r²SCAN on HSE06 geometries predicts that the C$_\text{O}$-Ca$_\text{Zr}$ complex in monoclinic ZrO$_{2}$ (charge -1, spin 1/2, on the O site with 3 Zr at a mean 2.09 Å, about C1 symmetry, nucleus: O with 4 Zr at 2.12 to 2.27 Å, 2.7 Å from the atom with the most spin) (remark: in a test radical the isotropic part was over 25% off the all-electron value) has an isotropic ¹⁷O hyperfine coupling a of -7.30 MHz and an axial ¹⁷O hyperfine coupling b (A∥ = a + 2b) of -2.20 MHz.